Simulation summary

hybrid DFT (HSE06) gives La2C2Se (C2/c) a formation energy of -1.06 eV per atom.

r²SCAN+rVV10 predicts that YZrRu₂ (P4/mmm) has a net magnetic moment of 0.00 μB per atom.

r²SCAN+rVV10 predicts that SrSb2 (C2/m) (face: (0 0 1)) has a surface energy of the lowest termination of (001) of 0.38 J/m² and a work function of the lowest termination of (001) of 3.83 eV.

r²SCAN, harmonic predicts that ZrNb5C4 (C2/m) has a lowest optical phonon at Γ (negative if imaginary) by r2SCAN of 136 cm⁻¹, a highest phonon at Γ without the LO shift by r2SCAN of 687 cm⁻¹, a lowest phonon among the waves that double the cell (negative if imaginary) by r2SCAN of 33 cm⁻¹, a most imaginary phonon (negative, or 0 if there is none) by r2SCAN of 0 cm⁻¹, a top of the phonon spectrum by r2SCAN of 695 cm⁻¹ and a mean phonon frequency by r2SCAN of 353 cm⁻¹.